formula	space group	case	functional	remark	result
BeCdSi2P4	#40	-	PET-OMat-S (machine-learned potential)	-	incompressibility 73 GPa
Mg3Y3Au2Cu	P-62m	-	PBEsol	without LO-TO splitting	ω_max(Γ) 261 cm^-1
Cd3ZnS3Te	Cm	(010) surface, 6.2 Å film	LDA	-	E_vac − E_VBM 6.0 eV
Sr2HfTe4	Pbam	(010) surface, 6.6 Å film	TASK	-	E_vac − E_VBM 4.5 eV
Mg3BN3	#123	Ag(Mg) defect (4-fold site), 1 in 24	TASK	-	total magnetic moment per cell 1 μ_B; maximum atom-resolved spin moment 0.269 μ_B
Y2CI2	#166	isolated sheet, 2 layers	rVV10	-	harmonic mean of the directional hole effective masses 0.360 m_e
CaLaZnIn	F-43m	Pb substituting for In, 1 in 8	PBEsol	-	substitution energy -0.2 eV
MnFe5Ni6	P4/mmm	-	r2SCAN+rVV10	-	electronic DOS in a window of about ±0.4 eV centered on the Fermi energy 0.637 states/eV per atom; degree of spin polarisation around E_F -54.63 %; maximum atom-resolved spin moment 3.649 μ_B